First-principles data

r²SCAN on a learned potential's paths gives P vacancy migration in monoclinic VP4 (C2/c, monoclinic) (path: the easiest that leads in all three directions) an activation energy for migration in all three dimensions of 2.51 eV.

r²SCAN with HSE06 band edges predicts that a Zn-on-Hg antisite defect (ZnHg) in tetragonal ordered Mg0.25Hg0.25Zn0.5S (I-42m, tetragonal) (under the most favorable growth conditions for the defect) has a formation energy for EF in the middle of the band gap of -0.03 eV.

DFT-r2SCAN gives a (100) slab of orthorhombic Y5Ir2In4 (Pbam, orthorhombic) (outermost layer Y, subsurface In) a γ_surf of 1.2 J/m2.

r²SCAN with HSE06 band edges predicts that a F atom occupying an O lattice site (FO) in wolframite-type MgMoO4 (on the 4g position, fractional coordinates 0.28, 0.39, 0.06) (remark: further charges may be stable) has a ZPL energy for hole capture by the 0 charge state of 2.91 eV, a dFC (hole capture, initial charge state 0) of 0.88 eV, an average phonon energy for hole capture in charge state 0 of 80 meV, a lower bound on the electron–phonon coupling strength (Huang–Rhys S) for hole capture at defect charge 0 of 10.9, a ΔEb (classical, nonradiative hole capture, q = 0) of 1.18 eV and a peak photon energy emitted if hole capture by the 0 charge state is radiative of 2.04 eV.

r²SCAN+U predicts that cubic Mg6VO8 (Fm-3m, cubic) has an E_f of -2.9 eV per atom.

r²SCAN with HSE06 band edges gives a Pt-on-Bi antisite defect (PtBi) in lisiguangite (BiCuPtS3) (under the most favorable growth conditions for the defect) (remark: further charges may be stable) a formation energy for EF in the middle of the band gap of 1.21 eV.

r²SCAN+U predicts that a (11-22) slab of trigonal SrFeRuO6 (P312, trigonal) (outermost layer O, subsurface 2 O, from the bulk band edges) has an E_vac − E_CBM of 5.5 eV.

DFT-r2SCAN gives a statistically disordered mixed crystal of La0.762Nd0.238AlO3 (Pm-3m, cubic) an average La–O nearest-neighbor distance of 2.68 angstrom and an average Nd–O nearest-neighbor distance of 2.66 angstrom.

DD-RSH-CAM predicts that a Li atom occupying a Ca lattice site (LiCa) in tetragonal ordered CaGe0.5Si0.5N2 (I-4, tetragonal) (site 2a: 0 0 0) (remark: further charges may be stable) has a (+/0) charge transition level above the VBM of 0.68 eV, a (+/0) charge transition level below the CBM of 4.88 eV, a (0/−) charge transition level above the VBM of 0.84 eV and a (0/−) charge transition level below the CBM of 4.71 eV.

r²SCAN+rVV10 predicts that a self-trapped electron in CdZn4Te4S (Imm2) (remark: no self-trapped carrier was found) has a self-trapping energy EST of 0.00 eV.

DFT-r2SCAN gives a (131) slab of monoclinic Sc2Se3 (C2/c, monoclinic) (outermost layer Sc2Se3, subsurface Sc2Se3) an outward displacement of the outermost Sc atoms relative to the slab centre of -0.14 angstrom.

DFT-HSE06 predicts that a H interstitial defect (H_i) in orthorhombic SrNb2O4 (Pbcm, orthorhombic) has a (+/−) charge transition level above the VBM of 0.40 eV and a (+/−) charge transition level below the CBM of 1.49 eV.